Calculated properties

r2SCAN run on amorphous 1:4:1 indium-gallium-zinc oxide, O atom (bonded to 2 In, 1 Ga and 1 Zn; 2.46 Å from the defect) at interstitial H (charge +1; as a hydroxyl; nearest metals Zn at 2.4 Å, In at 2.7 Å, In at 2.8 Å, Zn at 2.9 Å and Ga at 3.2 Å) (remark: such values missed their lab check; a learned potential made the glass) finished: oxygen-17 quadrupolar coupling C_Q = -2.76 MHz, quadrupolar asymmetry parameter ηQ = 0.47
r2SCAN run on amorphous In-Ga-O with In:Ga = 2:1, O atom (bonded to 3 In; 3.45 Å from the defect) at an O vacancy (charge 0; the missing O was bonded to 4 In; nearest metals In at 1.8 Å, In at 1.9 Å, In at 2.4 Å, In at 2.5 Å and Ga at 3.5 Å) (remark: such values missed their lab check; a learned potential made the glass) finished: oxygen-17 quadrupolar coupling C_Q = 3.45 MHz, quadrupolar asymmetry parameter ηQ = 0.64
LAK on r2SCAN geometries run on amorphous In-Ga-O with In:Ga = 1:2, O atom (bonded to 2 In and 2 Ga at 1.83 to 2.62 Å), sample 7, generated by quenching, no defect introduced (remark: such values missed their lab check; a learned potential made the glass) finished: oxygen-17 quadrupolar coupling C_Q = -3.23 MHz
r2SCAN with semicore states run on amorphous In-Ga-O with In:Ga = 1:1, O atom (bonded to 4 In at 2.12 to 2.21 Å), sample 5, generated by quenching, no defect introduced (remark: such values missed their lab check; a learned potential made the glass) finished: oxygen-17 quadrupolar coupling C_Q = 1.51 MHz
HSE06 on r2SCAN geometries run on amorphous In-Zn-O with In:Zn = 2:1, O atom (bonded to 3 In; 2.75 Å from the defect) at an O vacancy holding one H (charge -1; as H on metal; the missing O was bonded to 3 In; nearest metals In at 1.7 Å, In at 2.3 Å, In at 2.5 Å, In at 3.0 Å and In at 3.0 Å) (remark: such values missed their lab check; a learned potential made the glass; the structure isn't a minimum in HSE06; it may ionize in a larger cell; metals trap two of the electrons, and in HSE06 such forms are almost never as stable as charge +1) finished: oxygen-17 quadrupolar coupling C_Q = 5.61 MHz
r2SCAN run on amorphous In-Zn-O with In:Zn = 1:2, O atom (bonded to 2 In and 2 Zn; 3.87 Å from the defect) at an O vacancy holding one H (charge +1; as H on metal; the missing O was bonded to 3 In and 2 Zn; nearest metals Zn at 1.9 Å, In at 2.1 Å, In at 2.5 Å, In at 2.7 Å and Zn at 2.7 Å) (remark: such values missed their lab check; a learned potential made the glass) finished: oxygen-17 quadrupolar coupling C_Q = 4.44 MHz, quadrupolar asymmetry parameter ηQ = 0.82
r2SCAN run on amorphous 2:3:1 indium-gallium-zinc oxide, O atom (bonded to 2 In, 1 Ga and 1 Zn; 2.88 Å from the defect) at an O vacancy holding one H (charge -1; as H on metal; the missing O was bonded to 1 In and 2 Ga; nearest metals In at 1.8 Å, Ga at 1.8 Å, Ga at 2.4 Å, Zn at 2.8 Å and In at 2.9 Å) (remark: such values missed their lab check; a learned potential made the glass; metals trap two of the electrons, and in HSE06 such forms are almost never as stable as charge +1) finished: oxygen-17 quadrupolar coupling C_Q = -1.71 MHz, quadrupolar asymmetry parameter ηQ = 0.46
r2SCAN run on amorphous In-Ga-O with In:Ga = 1:5, O atom (bonded to 1 In and 3 Ga; 2.67 Å from the defect) at an O vacancy with one H 3.2 Å away (charge -1; as H on metal; the missing O was bonded to 3 Ga; the metals nearest to the vacant site are Ga at 1.6 Å, In at 1.8 Å, Ga at 2.1 Å, Ga at 3.1 Å and Ga at 3.4 Å) (remark: such values missed their lab check; a learned potential made the glass; metals trap two of the electrons, and in HSE06 such forms are almost never as stable as charge +1) finished: oxygen-17 quadrupolar coupling C_Q = 2.22 MHz, quadrupolar asymmetry parameter ηQ = 0.64
LAK on r2SCAN geometries run on amorphous Ga-Zn-O with Ga:Zn = 1:1, O atom (bonded to 3 Ga; to 3 Ga and 1 Zn without the defect; 2.89 Å from the defect) at an O vacancy (charge 0; the missing O was bonded to 2 Ga and 1 Zn; nearest metals Zn at 1.5 Å, Ga at 1.6 Å, Ga at 2.5 Å, Zn at 3.0 Å and Ga at 3.3 Å) (remark: such values missed their lab check; a learned potential made the glass; the sign means little, as η is near 1) finished: oxygen-17 quadrupolar coupling C_Q = 3.94 MHz
r2SCAN run on amorphous InGaZnO4, O atom (bonded to 2 In and 1 Ga; 3.88 Å from the defect) at an O vacancy holding one H (charge -1; as H on metal; the missing O was bonded to 2 In, 1 Ga and 1 Zn; nearest metals In at 1.8 Å, Zn at 1.9 Å, Ga at 2.3 Å, In at 2.6 Å and Zn at 3.0 Å) (remark: such values missed their lab check; a learned potential made the glass; it may ionize in a larger cell; metals trap two of the electrons, and in HSE06 such forms are almost never as stable as charge +1) finished: oxygen-17 quadrupolar coupling C_Q = 5.25 MHz, quadrupolar asymmetry parameter ηQ = 0.46
r2SCAN run on amorphous Ga-Zn-O with Ga:Zn = 2:1, O atom (bonded to 2 Ga and 1 Zn; 3.14 Å from the defect) at an O vacancy holding one H (charge -1; as H on metal; the missing O was bonded to 2 Ga and 1 Zn; nearest metals Ga at 1.7 Å, Zn at 2.0 Å, Ga at 2.5 Å, Zn at 3.0 Å and Ga at 3.1 Å) (remark: such values missed their lab check; a learned potential made the glass; metals trap two of the electrons) finished: oxygen-17 quadrupolar coupling C_Q = 5.43 MHz, quadrupolar asymmetry parameter ηQ = 0.72
r2SCAN with semicore states run on amorphous 3:2:1 indium-gallium-zinc oxide, O atom (bonded to 2 In and 2 Ga at 1.94 to 2.29 Å), sample 5, generated by quenching, no defect introduced (remark: such values missed their lab check; a learned potential made the glass) finished: oxygen-17 quadrupolar coupling C_Q = -2.23 MHz
HSE06 on r2SCAN geometries run on amorphous In-Ga-Zn oxide (In:Ga:Zn = 5:1:3), O atom (neighbours Zn at 1.90 Å (which has 4 O), Zn at 2.01 Å (4 O), Zn at 2.03 Å (4 O), In at 2.29 Å (5 O); 3.36 Å from the defect) at an O vacancy (charge +2; the missing O was bonded to 2 In and 2 Zn; nearest metals In at 2.1 Å, Zn at 2.4 Å, In at 2.6 Å, Zn at 2.8 Å and Zn at 2.8 Å) (remark: such values missed their lab check; a learned potential made the glass; includes a lasting rearrangement of the glass) finished: oxygen-17 quadrupolar coupling C_Q = 4.51 MHz, quadrupolar asymmetry parameter ηQ = 0.64
LAK on r2SCAN geometries run on amorphous Ga-Zn-O with Ga:Zn = 5:1, O atom (bonded to 3 Ga; 3.43 Å from the defect) at an O vacancy (charge +2; the missing O was bonded to 3 Ga; nearest metals Ga at 1.8 Å, Ga at 2.0 Å, Ga at 2.4 Å, Ga at 3.2 Å and Ga at 3.2 Å) (remark: such values missed their lab check; a learned potential made the glass) finished: oxygen-17 quadrupolar coupling C_Q = 4.01 MHz
r2SCAN with semicore states run on amorphous 2:1:2 indium-gallium-zinc oxide, O atom (bonded to 1 In, 1 Ga and 2 Zn at 1.87 to 2.19 Å), sample 7, generated by quenching, no defect introduced (remark: such values missed their lab check; a learned potential made the glass) finished: oxygen-17 quadrupolar coupling C_Q = 2.16 MHz
r2SCAN run on amorphous In-Ga-O with In:Ga = 3:1, O atom (bonded to 2 In and 1 Ga; 2.53 Å from the defect) at interstitial H (charge -1; as a hydroxyl; nearest metals Ga at 2.4 Å, In at 2.4 Å, In at 2.5 Å, In at 2.7 Å and In at 3.5 Å) (remark: such values missed their lab check; a learned potential made the glass; metals trap two of the electrons, and in HSE06 such forms are almost never as stable as charge +1; includes a lasting rearrangement of the glass; the sign means little, as η is near 1) finished: oxygen-17 quadrupolar coupling C_Q = -4.23 MHz, quadrupolar asymmetry parameter ηQ = 0.97